{"compound": "zinc-blende cadmium telluride", "system": "vacancy–H complex (V_Cd–H_i), charge +1, atom: Te with 1 H at 1.67 Å and 3 Cd at 2.90 to 2.92 Å, 1.7 Å from the defect", "method": "PBEsol ΔSCF on r²SCAN geometries", "remark": "such values missed their lab check, which had only other elements", "Te 3d XPS chemical shift relative to the defect-free host [eV]": 0.98}